Computed values

β-N4Si3, As dopant on a N site (AsN), N site in a shell of 3 Si, mean radius 1.74 Å, charge states -2 and -3 with net moments of 0 μB and 1 μB respectively
functional: HSE06
remark: it has rearranged away from the named sites; one charge is never the lowest (negative U); such values missed their lab check
emission width at 0 K (hole capture at charge -3): 0.44 eV

4H-CSi (#186), In dopant on a Si site (InSi), at a hexagonal (h) Si lattice site, total spin moment 1 μB in the 0 charge state and 0 μB in the -1 charge state
functional: DD-r2SCAN
remark: such values missed their lab check
emission width at 0 K (electron capture at charge 0): 0.39 eV